First-principles data

Calculations on the reaction O-H* + Ge2H6 → O-GeH2(GeH3)* + H2 on methylated amorphous SiO2 (a model of SiOCH), with 2.8 Si-CH3 and 1.4 OH per nm² (1.45 nm² cell, gas at 10 Pa) with transition-state theory on rev-vdW-DF2//r2SCAN+rVV10 (remark: this method missed its lab check on sticking probabilities; one patch of a glass that a learned potential made; the slab may have a lower form) yield a log10 of the net rate per site in s⁻¹ at 150 °C, for this reaction in the absence of competing ones of -17.0, a log10 of the net rate per site in s⁻¹ at 250 °C, for this reaction in the absence of competing ones of -13.8, a log10 of the net rate per site in s⁻¹ at 350 °C, for this reaction in the absence of competing ones of -11.5 and a log10 of the net rate per site in s⁻¹ at 450 °C, for this reaction in the absence of competing ones of -9.9.
With transition-state theory on rev-vdW-DF2//r2SCAN+rVV10, we obtain for the reaction O-H* + MoCl5 → O-MoCl4* + HCl at a full inhibitor layer of HCOOH (bound by HCOOH + OH* → CHO2* + H2O; 4.5 per nm²), less one molecule per cell, on a-Al2O3 with a surface OH coverage of 7.2 per nm² (10 Pa gas pressure, 1.11 nm² cell) (remark: not checked against measurements; one patch of a glass that a learned potential made; the slab has a lower form; with estimated vibrations) a log10 of the net rate per site in s⁻¹ at 250 °C, for this reaction in the absence of competing ones of -7.2, a log10 of the net rate per site in s⁻¹ at 400 °C, for this reaction in the absence of competing ones of -5.7 and a log10 of the net rate per site in s⁻¹ at 550 °C, for this reaction in the absence of competing ones of -4.7.